crystal  case  theory  remark  common logarithm of the defect's diffusion coefficient in cm² s⁻¹, charge state +2, 100 °C  common logarithm of the defect's diffusion coefficient in cm² s⁻¹, charge state +2, 200 °C  common logarithm of the defect's diffusion coefficient in cm² s⁻¹, charge state +2, 300 °C  common logarithm of the defect's diffusion coefficient in cm² s⁻¹, charge state +2, 400 °C
oxygen vacancy in 2:1:3 amorphous In-Ga-Zn oxide (In:Ga:Zn cation ratio)  162-atom supercell, sample 5  HISS + transition-state theory with r2SCAN prefactors  a learned potential made the glass; not checked against measurements  -21.7  -17.5  -14.9  -13.0